Simulation summary

Task: estimate the DFT (PBEsol) result for the neutral point defect V_{Mo} in B4 Mo2 Ti3 W1 (Amm2) (supercell size: 30 atoms).
Answer: mean density of states in a window of roughly ±0.4 eV centred on EF 0.466 states/eV per atom